Calculated properties

O in place of one Ta atom 0.6 Å below the N-terminated ε-TaN(10-11) surface, O relaxes off the site | rev-vdW-DF2 (remark: metastable, as the impurity lies over 1 eV lower away from the site) | height h of O above the top atoms of the bare surface -1.20 Å | shift of O from its lattice site 1.69 Å | minimum O–Ta interatomic distance 1.94 Å | net Bader charge of O -1.11 e | max. host atom displacement 0.62 Å
O in place of one Ni atom 0.7 Å below the Ni-terminated δ-Ni2Si(100) surface, axes b < a < c, O relaxes off the site | rev-vdW-DF2 | height h of O above the top atoms of the bare surface 0.85 Å | shift of O from its lattice site 2.22 Å | minimum O–Si interatomic distance 1.65 Å | minimum O–Ni interatomic distance 1.86 Å | net Bader charge of O -1.25 e | max. host atom displacement 0.35 Å
atomic O on the Si-terminated tetragonal WSi2(112) surface, 1.2 O atoms/nm², most stable site | rev-vdW-DF2 | height h of O above the top atoms of the bare surface 0.76 Å | minimum O–Si interatomic distance 1.71 Å | net Bader charge of O -1.58 e
O adatom on the Si-terminated TaSi₂(101̄2) surface, the most weakly bound atom of an adsorbed layer of 4.9 O atoms/nm² (5 per cell), with the others left on the surface, most stable site | rev-vdW-DF2 | height h of O above the top atoms of the bare surface -0.13 Å | minimum O–Si interatomic distance 1.72 Å | minimum O–Ta interatomic distance 2.14 Å | nearest-neighbor O–O distance between this atom and the rest of the layer 2.98 Å | net Bader charge of O -1.38 e
oxygen interstitial in the subsurface region of Ir(111), the most weakly bound atom of an adsorbed layer of 5.2 O atoms/nm² (3 per cell), with the others left on the surface, most stable site 2.15 to 4.3 Å deep | rev-vdW-DF2 | height h of O above the top atoms of the bare surface -3.64 Å | minimum O–Ir interatomic distance 1.95 Å | nearest-neighbor O–O distance between this atom and the rest of the layer 5.33 Å | net Bader charge of O -0.85 e
O substituting for one Al atom at a depth of 4.7 Å in Al(111), O relaxes off the site | rev-vdW-DF2 | height h of O above the top atoms of the bare surface -5.29 Å | shift of O from its lattice site 1.86 Å | minimum O–Al interatomic distance 1.82 Å | net Bader charge of O -1.74 e | max. host atom displacement 0.15 Å
atomic oxygen occupying a subsurface interstice of aluminum/nickel-terminated NiAl(110), 1.4 O atoms/nm², most stable site up to 2.15 Å deep | rev-vdW-DF2 | height h of O above the top atoms of the bare surface -1.49 Å | minimum O–Al interatomic distance 1.82 Å | minimum O–Ni interatomic distance 1.94 Å | net Bader charge of O -1.48 e
atomic O on the Al-terminated θ-CuAl2(001) surface, the most weakly bound atom of an adsorbed layer of 9.6 O atoms/nm² (7 per cell), with the others left on the surface, most stable site | rev-vdW-DF2 (remark: the layer reconstructs the surface, and other reconstructions may be lower) | height h of O above the top atoms of the bare surface 1.30 Å | minimum O–Al interatomic distance 1.80 Å | nearest-neighbor O–O distance between this atom and the rest of the layer 2.41 Å | net Bader charge of O -1.66 e
Ru/Si-terminated RuSi(110) (CsCl structure) with one Si atom at a depth of 4.2 Å replaced by O, O relaxes off the site | rev-vdW-DF2 | height h of O above the top atoms of the bare surface -3.07 Å | shift of O from its lattice site 1.64 Å | minimum O–Si interatomic distance 1.72 Å | minimum O–Ru interatomic distance 2.14 Å | net Bader charge of O -1.26 e | max. host atom displacement 0.40 Å
subsurface interstitial O under the Si-terminated CoSi2(111) surface, 2.0 O atoms/nm², most stable site up to 2.58 Å deep | rev-vdW-DF2 | height h of O above the top atoms of the bare surface -2.40 Å | minimum O–Si interatomic distance 1.68 Å | minimum O–Co interatomic distance 1.88 Å | net Bader charge of O -1.54 e
atomic O on the Al-terminated Al3Ta(110) surface, the most weakly bound atom of an adsorbed layer of 4.3 O atoms/nm² (3 per cell), with the others left on the surface, most stable site | rev-vdW-DF2 | height h of O above the top atoms of the bare surface 0.68 Å | minimum O–Al interatomic distance 1.79 Å | nearest-neighbor O–O distance between this atom and the rest of the layer 2.78 Å | net Bader charge of O -1.72 e
O in place of one Cu atom in the top plane of the Cu(110) surface, O relaxes off the site | rev-vdW-DF2 (remark: metastable, as the impurity lies lower away from the site) | height h of O above the top atoms of the bare surface 0.36 Å | shift of O from its lattice site 1.95 Å | minimum O–Cu interatomic distance 1.88 Å | net Bader charge of O -0.93 e | max. host atom displacement 0.18 Å
O adatom on the Al-terminated Al₃Ti(110) surface, 1.4 O atoms/nm², most stable site | rev-vdW-DF2 | height h of O above the top atoms of the bare surface 0.54 Å | minimum O–Al interatomic distance 1.79 Å | minimum O–Ti interatomic distance 2.13 Å | net Bader charge of O -1.59 e
atomic O on the Rh(111) surface, the most weakly bound atom of an adsorbed layer of 5.3 O atoms/nm² (3 per cell), with the others left on the surface, most stable site | rev-vdW-DF2 | height h of O above the top atoms of the bare surface 1.32 Å | minimum O–Rh interatomic distance 2.00 Å | nearest-neighbor O–O distance between this atom and the rest of the layer 4.66 Å | net Bader charge of O -0.70 e
substitutional O at the Ti site 0.8 Å below the Si/Ti-terminated TiSi(210) surface, axes b < c < a, O relaxes off the site | rev-vdW-DF2 (remark: metastable, as the impurity lies over 1 eV lower away from the site) | height h of O above the top atoms of the bare surface 0.46 Å | shift of O from its lattice site 2.33 Å | minimum O–Si interatomic distance 1.72 Å | minimum O–Ti interatomic distance 1.86 Å | net Bader charge of O -1.30 e | max. host atom displacement 0.17 Å
subsurface interstitial O under the Si-terminated Mo3Si(110) surface, the most weakly bound atom of an adsorbed layer of 4.4 O atoms/nm² (3 per cell), with the others left on the surface, most stable site 2.15 to 4.3 Å deep | rev-vdW-DF2 | height h of O above the top atoms of the bare surface -3.51 Å | minimum O–Si interatomic distance 1.70 Å | minimum O–Mo interatomic distance 2.01 Å | nearest-neighbor O–O distance between this atom and the rest of the layer 5.03 Å | net Bader charge of O -1.42 e